TaV3Ga2C2 (P3m1) | DFT-PBEsol | energy of formation: -0.58 eV per atom
SiGe (P3m1) | DFT (LDA) | energy of formation: 0.03 eV per atom
Mg2TaN3 (C2/c) | optB88-vdW (remark: doubtful: it includes the strain energy of another functional's geometry) | energy of formation: -1.35 eV per atom
La<sub>2</sub>PTe (P4/mmm) | WC | energy of formation: -1.55 eV per atom